pristine m-HfO₂(001), ordered monolayer of the carboxylic acid C12H22O2 (R-COOH → RCOO* + H*, R = undec-10-enyl, H* on a surface anion), molecular coverage 2.53 nm⁻², 2 per periodic cell | BEEF-vdW on rev-vdW-DF2 geometries (remark: not checked against measurements; the surface may rebuild to a lower form; includes a rearrangement of the surface) | ΔE_rxn per molecule (vs uncoated surface + gas, negative if favourable): -2.64 eV
a-In–Ga–Zn–O with cation ratio In:Ga:Zn = 3:1:2, In atom (bonded to 6 O; 3.63 Å from the defect) at an O vacancy with one H 3.6 Å away (charge -1; as H on metal; the missing O was bonded to 3 In and 1 Ga; the metals nearest to the vacant site are Zn at 1.5 Å, Ga at 1.6 Å, In at 2.5 Å, Zn at 2.8 Å and Zn at 3.5 Å) | r2SCAN (remark: such values missed their lab check, which had only other elements; a learned potential made the glass; it may ionize in a larger cell; metals trap two of the electrons, and in HSE06 such forms are almost never as stable as charge +1) | QCC C_Q for In-115: -174 MHz | ηQ: 0.20
amorphous InGaO_x (In/Ga = 1/5), O atom (bonded to 1 In and 2 Ga; 3.72 Å from the defect) at an O vacancy holding two H (charge +2; as one H on metal and a hydroxyl; the missing O was bonded to 1 In and 2 Ga; nearest metals Ga at 1.8 Å, Ga at 1.9 Å, In at 2.5 Å, Ga at 3.2 Å and Ga at 3.6 Å) | r2SCAN (remark: not checked against measurements; a learned potential made the glass; without the cell's charged background, about 0.2 eV higher per unit of positive charge; with the core hole its sign may differ) | initial-state O 1s binding energy relative to the average for oxygen in the defect-free film: 0.21 eV | initial-state ΔBE(O 1s) vs. the same atom without the defect: 0.14 eV
amorphous In-Zn oxide (In:Zn = 2:1), O atom (bonded to 3 In and 1 Zn; 3.51 Å from the defect) (the higher in shift of 2 such) at an O vacancy holding one H (charge -1; as H on metal; the missing O was bonded to 3 In; nearest metals In at 1.8 Å, In at 2.1 Å, In at 2.7 Å, In at 3.5 Å and In at 3.6 Å) | r2SCAN (remark: not checked against measurements; a learned potential made the glass; it may ionize in a larger cell; metals trap two of the electrons, and in HSE06 such forms are almost never as stable as charge +1; without the cell's charged background, about 0.2 eV higher per unit of positive charge; with the core hole its sign may differ) | initial-state O 1s binding energy relative to the average for oxygen in the defect-free film: -0.21 eV | initial-state ΔBE(O 1s) vs. the same atom without the defect: -0.28 eV